DFT results

| formula | symmetry | system | functional | remark | κ_lat(200 K) [W m-1 K-1] | κ_lat(400 K) [W m-1 K-1] | κ_lat(600 K) [W m-1 K-1] |
|---|---|---|---|---|---|---|---|
| alpha-gallium oxide | R-3c, rhombohedral | Mg_{Ga} defect, defect charge -1, conc. 1E20 cm-3, w/o free-carrier scattering, directional avg. | r²SCAN + T-matrix and Boltzmann transport | this method missed its lab check on dopants that give free carriers; the defect's scattering is probably a little low | 26.8 | 11.4 | 7.42 |
| w-aluminum nitride | - | Na_{i} defect, defect charge +1, conc. 1E20 cm-3, w/o free-carrier scattering, directional avg. | PBEsol (partly with r²SCAN force constants) + T-matrix and Boltzmann transport | the same calculation in r2SCAN missed its lab check on dopants that give free carriers; the defect's scattering is probably a little low | 315 | 139 | 92.3 |
| 3C-SiC | F-43m | Fe on C's site, neutral, Fe relaxed off the site, like an interstitial beside a vacancy, 1e20 defects/cm³ | r²SCAN + T-matrix and Boltzmann transport | this method missed its lab check; may not be converged in the phonon mesh | 246 | 149 | 110 |
| c-indium oxide | - | As_{In} defect, In site with S6 symmetry, charge state +2, free-carrier scattering neglected, defect concentration 1 × 10²⁰ cm⁻³ | HSE06 (partly with r²SCAN force constants) + T-matrix and Boltzmann transport | the same calculation in r2SCAN missed its lab check on dopants that give free carriers; the defect's scattering is probably a little low | 19.3 | 8.73 | 5.95 |
| wurtzite GaN | P63mc | Ru on Ga's site, charge +1, no free-carrier scattering, 1e20 defects/cm³, averaged over directions | r²SCAN + T-matrix and Boltzmann transport | this method missed its lab check on dopants that give free carriers; the defect's scattering is probably a little low | 213 | 109 | 75.8 |
| indium gallium zinc oxide | R3m, rhombohedral | vanadium at the Zn position, orientationally averaged, ordered configuration, 1×10²⁰ cm⁻³ defects in the +3 charge state, without scattering by free carriers | HSE06 (partly with r²SCAN force constants) + T-matrix and Boltzmann transport | the same calculation in r2SCAN missed its lab check on dopants that give free carriers; the defect's scattering is probably a little low; the real, disordered material conducts heat much less well | 26.4 | 13.1 | 8.95 |
| carbon | Fd-3m, cubic | Au_{C} defect, neutral charge state, spin moment 3 μB, defect density 1×10²⁰ cm⁻³ | PBEsol (partly with r²SCAN force constants) + T-matrix and Boltzmann transport | the same calculation in r2SCAN missed its lab check; leaves out scattering by the defect's spin or reorientation; from a small supercell, whose images affect the defect strongly | 493 | 447 | 402 |
| zinc-blende aluminum arsenide | F-43m, cubic | Ga_{Al} defect, neutral point defects, number density 1·10²⁰ cm⁻³ | r²SCAN + T-matrix and Boltzmann transport | this method missed its lab check | 84.7 | 45.2 | 30.4 |
| zinc-blende gallium arsenide | - | Si_{i} defect, 1×10²⁰ cm⁻³ of defects in the +2 charge state, neglecting phonon-carrier scattering | PBEsol (partly with r²SCAN force constants) + T-matrix and Boltzmann transport | the same calculation in r2SCAN missed its lab check on dopants that give free carriers; the defect's scattering is probably a little low; from a small supercell, whose images affect the defect strongly | 35.1 | 18.5 | 12.5 |
| rutile germanium dioxide | - | In_{Ge} defect, defect charge -1, conc. 1E20 cm-3, w/o free-carrier scattering, directional avg. | PBEsol (partly with r²SCAN force constants) + T-matrix and Boltzmann transport | the same calculation in r2SCAN missed its lab check on dopants that give free carriers; the defect's scattering is probably a little low | 55.0 | 26.2 | 17.4 |
| MgO | Fm-3m | vacancy on Mg's site, charge -2, no free-carrier scattering, 1e20 defects/cm³ | r²SCAN + T-matrix and Boltzmann transport | this method missed its lab check on dopants that give free carriers; the defect's scattering is probably a little low; the change in the bonds probably reaches beyond the atoms calculated; a lower structure may have been missed; this charge state may not be the stable one | 62.8 | 31.8 | 21.1 |
| corundum (alumina) | - | Zn_{i} defect, defect charge +2, conc. 1E20 cm-3, w/o free-carrier scattering, directional avg. | PBEsol (partly with r²SCAN force constants) + T-matrix and Boltzmann transport | the same calculation in r2SCAN missed its lab check on dopants that give free carriers; the defect's scattering is probably a little low | 44.2 | 20.2 | 13.8 |
| zinc-blende GeSi | F-43m, cubic | Ru_{Si} defect, ordered structure, neutral charge state, defect concentration 1×10²⁰ cm⁻³ | HSE06 (partly with r²SCAN force constants) + T-matrix and Boltzmann transport | the same calculation in r2SCAN missed its lab check; from a small supercell, whose images affect the defect strongly; the real, disordered material conducts heat much less well | 78.4 | 44.9 | 33.4 |